{"compound": "(11-20)-oriented C2 Hf2 N1 Zr1 surface", "space_group": "#156", "system": "9.8 Å thick layer", "method": "HSE", "remark": "doubtful: it includes the strain energy of another functional's geometry", "surface energy [J/m²]": 3.62}
{"compound": "(110)-oriented Au3 Pt1 surface", "space_group": "#47", "system": "9.3 Å thick layer", "method": "HSE", "remark": "doubtful: it includes the strain energy of another functional's geometry", "surface energy [J/m²]": 0.99}
{"compound": "(110)-oriented Ni3 Ta2 surface", "space_group": "#129", "system": "4.4 Å thick layer", "method": "GGA-PBEsol", "surface energy [J/m²]": 2.39}
{"compound": "(010)-oriented Au2 Ba1 S4 Sn1 surface", "space_group": "#23", "system": "11.5 Å thick layer", "method": "SevenNet-l3i5 (machine-learned potential)", "surface energy [J/m²]": 0.04}
{"compound": "Pb3SnS4", "space_group": "R-3m", "system": "(10-10) surface, 6.0 Å film", "method": "LDA", "remark": "doubtful: it includes the strain energy of another functional's geometry", "surface energy [J/m²]": 0.52}
{"compound": "(10-11)-oriented Ir4 Rh1 surface", "space_group": "#166", "system": "4.7 Å thick layer", "method": "HSE", "remark": "doubtful: it includes the strain energy of another functional's geometry", "surface energy [J/m²]": 3.09}
{"compound": "(110)-oriented In1 Mg2 Rh3 surface", "space_group": "#123", "system": "8.9 Å thick layer", "method": "PET-OMat-S (machine-learned potential)", "surface energy [J/m²]": 1.38}
{"compound": "(100)-oriented In1 Mg3 Zn1 surface", "space_group": "#12", "system": "10.0 Å thick layer", "method": "PET-OMat-S (machine-learned potential)", "surface energy [J/m²]": 0.52}
{"compound": "(100)-oriented Au1 In1 Pd4 surface", "space_group": "#12", "system": "16.8 Å thick layer", "method": "HISS", "remark": "doubtful: it includes the strain energy of another functional's geometry", "surface energy [J/m²]": 1.34}
{"compound": "YAsTe", "space_group": "Pnma", "system": "(001) surface, 6.0 Å film", "method": "GGA-PBEsol", "surface energy [J/m²]": 1.10}
{"compound": "Cs2SnBr4I2", "space_group": "I4/mmm", "system": "(100) surface, 11.9 Å film", "method": "HSE", "surface energy [J/m²]": 0.07}
{"compound": "(11-20)-oriented C1 Hf2 Sb1 surface", "space_group": "#194", "system": "8.4 Å thick layer", "method": "rev-vdW-DF2", "remark": "doubtful: it includes the strain energy of another functional's geometry", "surface energy [J/m²]": 2.00}
{"compound": "(110)-oriented N2 Sc1 Y1 surface", "space_group": "#141", "system": "6.6 Å thick layer", "method": "GGA-PBEsol", "surface energy [J/m²]": 2.19}
{"compound": "(110)-oriented La1 Si1 Zn1 surface", "space_group": "#109", "system": "7.5 Å thick layer", "method": "r2SCAN+SOC", "remark": "doubtful: it includes the strain energy of another functional's geometry", "surface energy [J/m²]": 1.17}
{"compound": "(11-20)-oriented Ag1 C2 Nb4 Sn1 surface", "space_group": "#187", "system": "7.9 Å thick layer", "method": "TM", "remark": "doubtful: it includes the strain energy of another functional's geometry", "surface energy [J/m²]": 2.48}
{"compound": "(110)-oriented Os1 P4 Ru1 surface", "space_group": "#10", "system": "5.0 Å thick layer", "method": "r²SCAN", "surface energy [J/m²]": 1.09}
{"compound": "(001)-oriented Rh1 Sn4 surface", "space_group": "#142", "system": "11.6 Å thick layer", "method": "r²SCAN", "surface energy [J/m²]": 0.58}
{"compound": "(100)-oriented Ag1 Al3 surface", "space_group": "#129", "system": "10.1 Å thick layer", "method": "PET-MAD-S 1.6 (machine-learned potential)", "surface energy [J/m²]": 1.14}
{"compound": "(100)-oriented Al1 Na1 Si1 surface", "space_group": "#129", "system": "8.2 Å thick layer", "method": "PET-OMAD-S (machine-learned potential)", "surface energy [J/m²]": 0.70}
{"compound": "(010)-oriented As3 Ge1 In1 Zn1 surface", "space_group": "#8", "system": "4.1 Å thick layer", "method": "MACE-MPA-0 (machine-learned potential)", "surface energy [J/m²]": 0.42}
{"compound": "(010)-oriented double perovskite Sc2MnNiO6 surface", "system": "8.0 Å thick layer", "method": "PET-OMat-S (machine-learned potential)", "remark": "not the ground state", "surface energy [J/m²]": 1.53}
{"compound": "Ti2CrIr", "space_group": "Fm-3m", "system": "(110) surface, 8.6 Å film", "method": "r²SCAN", "surface energy [J/m²]": 2.26}
{"compound": "(100)-oriented Nb2 Pd1 surface", "space_group": "#140", "system": "6.3 Å thick layer", "method": "r²SCAN", "surface energy [J/m²]": 2.03}
{"compound": "(10-10)-oriented Hf2 N3 Sc1 surface", "space_group": "#164", "system": "5.5 Å thick layer", "method": "r²SCAN", "surface energy [J/m²]": 3.08}